Computed values

- Cu2STe (I-42d): r²SCAN-L (remark: doubtful: it includes the strain energy of another functional's geometry) ΔHf -0.17 eV/atom
- orthorhombic BeSiN2, Ag incorporated on the Be sublattice, on 1 of 8 sublattice sites: HSE06 theoretical largest energy gap near the Fermi level 4.396 eV, theoretical energy gap between occupied and unoccupied states 1.261 eV, total spin magnetic moment of the cell 1 μ_B, maximum local spin moment 0.325 μ_B
- KRuO3 (R-3m), Ir substituting for Ru, 1 in 8: PBEsol+DMFT largest screened d-shell local moment in the paramagnetic phase 0.273 μ_B, largest instantaneous d-shell magnetic moment 1.605 μ_B
- Al2Pd5Y (I4/mmm), (100) face, film 10.2 angstroms in thickness: PBEsol density of states within about 0.2 eV of the Fermi energy 0.411 states/eV per atom
- Pt4Y2Ge3Si (P-4m2), neutral germanium monovacancy (V_{Ge}) (4-fold site), 30-atom simulation cell: r2SCAN avg. 1NN radial relaxation around the defect (+ outward, − inward) -0.150 Å, largest displacement magnitude among host-lattice atoms 0.151 Å
- AlGaIn2N4 (P-42m), neutral gallium monovacancy (V_{Ga}), 32-atom supercell, referenced to the pure elements: PET-OMat-S (machine-learned potential) defect formation enthalpy ΔHf 6.91 eV
- Cd2MgSe3 (P-3m1), (10-10) face, film 13.7 angstroms in thickness: LAK theoretical direct band gap 1.261 eV
- Al3YO6, (100)-oriented slab, ≈10-Å-thick layer with the outermost Al substituted by Sc, indices in the ordered crystal's lattice basis: PBEsol EA 1.32 eV